Computed values

Compound, Method, Remark, Result
diffusion of Ti within the plane of the Σ3 (111)/[11̄0] symmetric tilt GB of FCC Cu, r²SCAN, this method missed its lab check, substitutional titanium energy relative to the most stable titanium state there 0.00 eV; energy of the Ti_Cu–V_Cu pair relative to the most stable Ti state there 1.09 eV
bulk diffusion of Ti in fcc Rh, RPBE, the same calculation in r2SCAN missed its lab check, substitutional titanium energy relative to the most stable titanium state there 0.00 eV; energy of the Ti_Rh–V_Rh pair relative to the most stable Ti state there 1.62 eV